r2SCAN gives Yb₂SnNbO₆ (space group C2/m) a volume per atom of 14.3 Å^3/atom.
r2SCAN predicts that YTh₃O₈ (space group C2/m) has a volume per atom of 14.3 Å^3/atom.
r2SCAN+rVV10 gives Cs4AuBr3 (space group Cmmm) a volume per atom of 46.7 Å^3/atom.
r2SCAN+rVV10 predicts that Y6Bi2TeSe3 (space group C2/m) has a volume per atom of 26.9 Å^3/atom.
r2SCAN predicts that CaMnFeC₂ (space group I-4m2) has a volume per atom of 12.0 Å^3/atom.
r2SCAN predicts that TaIr₂Cu (space group I4/mmm) has a volume per atom of 14.4 Å^3/atom.
r2SCAN predicts that Rb₂InNpO₆ (space group Fm-3m) has a volume per atom of 15.0 Å^3/atom.
r2SCAN gives Sc6SiP2Te3 (space group C2/m) a volume per atom of 22.3 Å^3/atom.
r2SCAN predicts that Na₃In₃HfS₈ (space group R-3m) has a volume per atom of 22.2 Å^3/atom.
r2SCAN+rVV10 gives Th₇Te₁₂ (space group P-6) a volume per atom of 31.1 Å^3/atom.
r2SCAN+U+rVV10 predicts that RbPb2VCl8 (space group P2/m) has a volume per atom of 29.5 Å^3/atom.
r2SCAN predicts that CaAu₈Sn₃ (space group R3m) has a volume per atom of 20.8 Å^3/atom.